Simulation summary

CaInGe (P63/mmc) by r2SCAN meta-GGA → density of states within about 0.4 eV of the Fermi level 0.188 states/eV per atom
La2Cu3GaGe4 (P-4m2), Pb_Ge (site 1 of 3), on 1 of 16 sublattice sites by DFT-LDA → density of states within about 0.4 eV of the Fermi level 0.265 states/eV per atom
ScVPd14 (P4/mmm), neutral Pd vacancy (site 1 of 5), 32-atom cell by r2SCAN meta-GGA → density of states within about 0.4 eV of the Fermi level 1.101 states/eV per atom, spin polarisation near the Fermi level 17.96 %, net spin moment of the cell 2.377 μB, largest spin moment on one atom 1.741 μB
TiCo2NiSi2 (Pmn21), neutral V_Co (4-fold site), 24-atom simulation cell by DFT-LDA → density of states within about 0.4 eV of the Fermi level 0.740 states/eV per atom
Y2Cu3Si (Fmmm), neutral V_Y (next to 8 Cu and 4 Si), 36-atom simulation cell by r2SCAN meta-GGA → density of states within about 0.4 eV of the Fermi level 0.535 states/eV per atom
Ba2Au4Ga3Sb (P-4m2), As substituting for Sb, 1 in 4 by N12 → density of states within about 0.4 eV of the Fermi level 0.508 states/eV per atom
La3Ir4P4 (Immm), Pt substituting for Ir (4-fold site), 1 in 12 by HSE06 hybrid DFT → density of states within about 0.4 eV of the Fermi level 0.246 states/eV per atom
Hf3ZrRu4 (Pmmm) by HISS → density of states within about 0.4 eV of the Fermi level 0.122 states/eV per atom
MgPd3In3 (R-3m) by rev-vdW-DF2 → density of states within about 0.4 eV of the Fermi level 0.406 states/eV per atom
Y2PtNi3Si4 (P-4m2) by HISS → density of states within about 0.4 eV of the Fermi level 0.343 states/eV per atom
Ca3AlO (Pm-3m), Fe_Al, dopant: Fe, 12.5% by r2SCAN meta-GGA → density of states within about 0.4 eV of the Fermi level 0.477 states/eV per atom, largest spin moment on one atom 3.653 μB
PtTa2Se6, W_Ta in a sheet, on 1 of 6 sublattice sites by DFT (PBEsol) → density of states within about 0.4 eV of the Fermi level 0.200 states/eV per atom
Mg5Sn2 (C2/c), neutral Sn vacancy, 28-atom cell by r2SCAN+SOC → density of states within about 0.4 eV of the Fermi level 0.347 states/eV per atom
Hf2Ti2CN3 (P4/mmm), neutral Hf_Ti, 32-atom simulation cell by r2SCAN meta-GGA → density of states within about 0.4 eV of the Fermi level 0.340 states/eV per atom
TiGa (P-1), neutral H interstitial, 32-atom cell by r2SCAN+SOC → density of states within about 0.4 eV of the Fermi level 0.671 states/eV per atom
Ag2CuSbSe4 (I-42m), Mg substituting for Ag, 1 in 8 by r2SCAN meta-GGA → density of states within about 0.4 eV of the Fermi level 0.286 states/eV per atom
Ca2Cr3O8 (C2/m) by BEEF-vdW → density of states within about 0.4 eV of the Fermi level 0.431 states/eV per atom, spin polarisation near the Fermi level 100 %, largest spin moment on one atom 2.128 μB
Fe5Ag4Ni (Pmmm) by r2SCAN meta-GGA → density of states within about 0.4 eV of the Fermi level 0.651 states/eV per atom, spin polarisation near the Fermi level -60.76 %, largest spin moment on one atom 3.047 μB
TaMoN (P4/nmm), Se substituting for N, 1 in 8 by DFT-LDA → density of states within about 0.4 eV of the Fermi level 0.294 states/eV per atom
A15 V3Ir, Pb_Ir, dopant: Pb, 12.5% by rMS-RPBEl → density of states within about 0.4 eV of the Fermi level 0.857 states/eV per atom
CoGa4Al (I4/mcm), Zn_Al, on 1 of 4 sublattice sites by DFT-LDA → density of states within about 0.4 eV of the Fermi level 0.432 states/eV per atom
SrCa2LaIr (P2/m), Rh substituting for Ir, 1 in 6 by r2SCAN+rVV10 → density of states within about 0.4 eV of the Fermi level 0.712 states/eV per atom
Mg3Y2Au2 (Cmmm) by DFT (PBEsol) → density of states within about 0.4 eV of the Fermi level 0.586 states/eV per atom, highest zone-centre vibration of the computed cell 256.1 cm⁻¹
MgTaRh2 (P4/mmm), Nb_Ta, on 1 of 8 sublattice sites by AM05 → density of states within about 0.4 eV of the Fermi level 0.621 states/eV per atom
Rh3Zn2Al (Cmmm) by optB88-vdW → density of states within about 0.4 eV of the Fermi level 0.420 states/eV per atom
theta-tantalum mononitride (P-6m2), Ni_Ta, on 1 of 18 sublattice sites by DFT (PBEsol) → density of states within about 0.4 eV of the Fermi level 0.156 states/eV per atom
Y6Ge2As3Se (P-1), neutral Se_Ge, 36-atom simulation cell by HSE06 hybrid DFT → density of states within about 0.4 eV of the Fermi level 0.187 states/eV per atom
CaTi2O4 (Cmcm) by SCAN+rVV10 → density of states within about 0.4 eV of the Fermi level 0.408 states/eV per atom
Sr2Pd3AsP2 (Immm), neutral V_Pd (site 2 of 4), 32-atom simulation cell by DFT (PBEsol) → density of states within about 0.4 eV of the Fermi level 0.350 states/eV per atom
Y8GeSe3S3 (R-3m), neutral V_Se, 30-atom simulation cell by HSE06 hybrid DFT → density of states within about 0.4 eV of the Fermi level 0.378 states/eV per atom
FeCo2Ni (R3m), Ga_Ni, dopant: Ga, 11.1% by SOGGA → density of states within about 0.4 eV of the Fermi level 1.135 states/eV per atom, spin polarisation near the Fermi level -43.66 %, net spin moment of the cell 54.16 μB, largest spin moment on one atom 2.281 μB
TiAl2 (Cmmm), Mo_Al (site 1 of 3), on 1 of 24 sublattice sites by DFT (PBEsol) → density of states within about 0.4 eV of the Fermi level 0.535 states/eV per atom